rhombohedral CrV4 in R-3m, #166, -2% strain applied along the [0001] axis by BEEF-vdW → density of states N(E) averaged over approximately EF ± 0.2 eV 1.519 states/eV per atom, strain energy per atom 2.051 meV atom⁻¹, longitudinal stress in uniaxial tension (+) or compression (−) -2.063 GPa
orthorhombic AuTa4 in Fmmm, #69 by DFT (PBEsol) → density of states N(E) averaged over approximately EF ± 0.2 eV 0.972 states/eV per atom
Hf3AuN in Pm-3m by r2SCAN+D3(BJ)-ATM → density of states N(E) averaged over approximately EF ± 0.2 eV 0.490 states/eV per atom
TiTeSe2 in Pm, +2.4% uniaxial strain along [100] by mBEEF (remark: doubtful: the average over energy may be far from the value at the Fermi level itself, and can even change the other way) → density of states N(E) averaged over approximately EF ± 0.2 eV 0.164 states/eV per atom